Computed values

We ran r²SCAN on YSb2O4Cl (space group #123) and found that its mass density is 5.73 g/cm^3, its E_compound − E_competing phases is 29 meV/atom and its cohesive energy is 4.94 eV atom⁻¹.

We ran r²SCAN on Ir2AgZn2B2 (space group #139) and found that its mass density is 12.30 g/cm^3, its E_compound − E_competing phases is 14 meV/atom, its cohesive energy is 4.89 eV atom⁻¹ and its electronic DOS g(EF) is 0.18 per eV per atom.

When Zr2Ir (space group #140) is calculated with PBE, the mass density is 10.16 g/cm^3, the E_compound − E_competing phases is 4 meV/atom, the cohesive energy is 7.25 eV atom⁻¹ and the electronic DOS g(EF) is 1.23 per eV per atom.

We ran r²SCAN on TiTaMoB6 (space group #187) and found that its mass density is 8.20 g/cm^3, its cohesive energy is 6.85 eV atom⁻¹ and its electronic DOS g(EF) is 0.371 per eV per atom.

When antifluorite Mg2Pb is calculated with PBE, the mass density is 5.12 g/cm^3, the E_compound − E_competing phases is -1 meV/atom, the cohesive energy is 2.04 eV atom⁻¹ and the electronic DOS g(EF) is 0.10 per eV per atom. Experimentally, Mg2Pb (Fm-3m) has a density of 5.1 g/cm³ (antifluorite).

We ran r²SCAN on Li2HfTeO6 (space group R3) and found that its mass density is 6.52 g/cm^3, its E_compound − E_competing phases is -10 meV/atom and its cohesive energy is 5.21 eV atom⁻¹.

When CsYPo2 (space group #166) is calculated with r2SCAN+rVV10, the mass density is 6.41 g/cm^3, the E_compound − E_competing phases is -78 meV/atom and the cohesive energy is 3.90 eV atom⁻¹.

When ScPS (space group Pnma) is calculated with r²SCAN, the mass density is 3.51 g/cm^3, the E_compound − E_competing phases is 83 meV/atom, the cohesive energy is 4.97 eV atom⁻¹ and the electronic DOS g(EF) is 0.04 per eV per atom.

We ran r2SCAN+rVV10 on CsSrI3 (space group #63) and found that its mass density is 4.29 g/cm^3, its E_compound − E_competing phases is 0 meV/atom and its cohesive energy is 3.33 eV atom⁻¹. In experiments on CsSrI3 (Cmcm), the density is 4.25 g/cm³ (single crystal, Eu-doped).

When LiBiO2 (space group #72) is calculated with r2SCAN+rVV10, the mass density is 7.22 g/cm^3, the E_compound − E_competing phases is 12 meV/atom and the cohesive energy is 4.09 eV atom⁻¹.

When Li2CaMo2N4 (space group #166) is calculated with r²SCAN, the mass density is 5.68 g/cm^3, the E_compound − E_competing phases is 3 meV/atom and the cohesive energy is 4.88 eV atom⁻¹.

We ran r²SCAN on Mg4Rh3PtGa (space group #38) and found that its mass density is 8.14 g/cm^3, its E_compound − E_competing phases is 27 meV/atom, its cohesive energy is 4.18 eV atom⁻¹ and its electronic DOS g(EF) is 0.28 per eV per atom.

We ran r²SCAN on La3ScO6 (space group #206) and found that its mass density is 5.58 g/cm^3, its E_compound − E_competing phases is 118 meV/atom and its cohesive energy is 6.92 eV atom⁻¹.

We ran r²SCAN on LiCaRu4As4 (space group #99) and found that its mass density is 7.18 g/cm^3, its E_compound − E_competing phases is 178 meV/atom, its cohesive energy is 4.47 eV atom⁻¹ and its electronic DOS g(EF) is 0.41 per eV per atom.

We ran r²SCAN on Nd3Cu4Ge4 (space group #71) and found that its mass density is 7.86 g/cm^3, its E_compound − E_competing phases is 15 meV/atom and its electronic DOS g(EF) is 0.21 per eV per atom.

When ordered SrGa1.5Al0.5 (space group #187) is calculated with r²SCAN, the mass density is 4.34 g/cm^3, the E_compound − E_competing phases is 3 meV/atom, the cohesive energy is 3.14 eV atom⁻¹ and the electronic DOS g(EF) is 0.41 per eV per atom.

We ran r²SCAN on Ti3Ir9Pt6H2 (space group #21) (spin polarisation off) and found that its mass density is 18.66 g/cm^3, its cohesive energy is 6.28 eV atom⁻¹ and its electronic DOS g(EF) is 0.50 per eV per atom.

We ran r2SCAN+rVV10 on SrV2O6 (space group C2/m) and found that its mass density is 3.62 g/cm^3, its E_compound − E_competing phases is 41 meV/atom and its cohesive energy is 6.04 eV atom⁻¹.

We ran r²SCAN on DyNiC2 (space group Amm2) and found that its mass density is 8.47 g/cm^3, its E_compound − E_competing phases is -77 meV/atom and its electronic DOS g(EF) is 0.27 per eV per atom.

When La2AuSi (space group #38) is calculated with r²SCAN, the mass density is 7.64 g/cm^3, the cohesive energy is 4.81 eV atom⁻¹ and the electronic DOS g(EF) is 0.835 per eV per atom.

When ErPt2Si2 (space group #139) is calculated with r²SCAN, the mass density is 11.72 g/cm^3 and the electronic DOS g(EF) is 0.315 per eV per atom.

When Ra7Ba25O32 (space group #221) is calculated with r²SCAN, the mass density is 6.57 g/cm^3, the E_compound − E_competing phases is 7 meV/atom and the cohesive energy is 5.08 eV atom⁻¹.

We ran r2SCAN+rVV10 on NiAs-type MgSe and found that its mass density is 4.21 g/cm^3, its E_compound − E_competing phases is 13 meV/atom and its cohesive energy is 3.72 eV atom⁻¹. As measured, MgSe (cubic) has a density of 4.2 g/cm³. As measured, MgSe (phase not stated) has a cohesive energy of 662 kJ/mol, or 3.43 eV per atom (heats of formation).

When AgGeSb2Te5 (space group P3m1) is calculated with r2SCAN+D4, the mass density is 6.79 g/cm^3 and the electronic DOS g(EF) is 0.42 per eV per atom.

When YbNi2B2C (space group #139) is calculated with r²SCAN, the mass density is 8.50 g/cm^3, the E_compound − E_competing phases is -45 meV/atom, the cohesive energy is 5.73 eV atom⁻¹ and the electronic DOS g(EF) is 0.45 per eV per atom.

When LiPdH (space group #123) is calculated with r²SCAN, the mass density is 6.35 g/cm^3, the E_compound − E_competing phases is -19 meV/atom, the cohesive energy is 3.09 eV atom⁻¹ and the electronic DOS g(EF) is 0.17 per eV per atom.

When LiAs (space group P21/c) is calculated with r²SCAN, the mass density is 3.76 g/cm^3, the E_compound − E_competing phases is -7 meV/atom and the cohesive energy is 2.80 eV atom⁻¹. Experiment gives it a density of 3.77 g/cm³ (monoclinic, X-ray).

When YHSe (space group #187) is calculated with r2SCAN+rVV10, the mass density is 5.67 g/cm^3, the E_compound − E_competing phases is -148 meV/atom and the cohesive energy is 4.82 eV atom⁻¹.

We ran r²SCAN on SrNb2O3(PO4)2 (space group #8) and found that its mass density is 3.84 g/cm^3, its E_compound − E_competing phases is 20 meV/atom and its cohesive energy is 6.12 eV atom⁻¹.

We ran PBEsol on La2Rh2Al (space group C2/c) and found that its mass density is 7.89 g/cm^3 and its electronic DOS g(EF) is 0.56 per eV per atom.

When ErMn2Ge2 (space group I4/mmm) is calculated with r²SCAN, the mass density is 7.89 g/cm^3 and the electronic DOS g(EF) is 0.56 per eV per atom.

When ErVO4 (space group #141) is calculated with r²SCAN, the mass density is 6.04 g/cm^3 and the E_compound − E_competing phases is -160 meV/atom.